silyl-transfer reaction NbCl₅ + SiHCl₃ → Nb(SiCl₃)Cl₄ + HCl in the gas phase; PBE0-D3(BJ)//ωB97X-D3(BJ) (remark: not checked against measurements); reaction enthalpy at 298 K 87.9 kJ/mol
the gas-phase reaction BH2(OEt) → BH3 + MeCHO; CCSD(T)//PBE0-D3(BJ) (remark: not checked against measurements); reaction enthalpy at 298 K 216.3 kJ/mol
gas-phase reaction AlH2F → AlH2 + F; ωB97M(2)//PBE0-D3(BJ) (remark: not checked against measurements); reaction enthalpy at 298 K 658.9 kJ/mol
gas-phase reaction AlH(CH3)F → AlH(CH3) + F; CCSD(T)//PBE0-D3(BJ) (remark: not checked against measurements); reaction enthalpy at 298 K 668.7 kJ/mol
gas-phase reaction Sr(OEt)2 → Sr(OH)(OEt) + C2H4; ωB97M-V//PBE0-D3(BJ) (remark: not checked against measurements); reaction enthalpy at 298 K 54.6 kJ/mol; Gibbs energy of reaction at 298 K and 1 bar 10 kJ/mol; Gibbs energy of reaction at 500 K and 1 bar -22 kJ/mol; Gibbs energy of reaction at 700 K and 1 bar -55 kJ/mol
gas-phase reaction PH2(tBu) + NH3 → PH2(NH2) + isobutane; CCSD(T)//PBE0-D3(BJ) (remark: not checked against measurements); reaction enthalpy at 298 K 5.3 kJ/mol
the gas-phase reaction AsH2(OiPr) → AsH2(OH) + propene; PBE0-D3(BJ) (remark: not checked against measurements); reaction enthalpy at 298 K 77.1 kJ/mol; reaction entropy at 298 K and 1 bar 168 J/(mol K)
oxidative addition RhCl(PF₃)₂(g) + CH₃OH(g) → RhH(CH₃O)Cl(PF₃)₂(g); PBE0-D3(BJ)//ωB97X-D3(BJ) (remark: the same calculation in ωB97M-V missed its lab check on transition metals' reaction enthalpies; a species has a lower, rearranged form); reaction enthalpy at 298 K 19.9 kJ/mol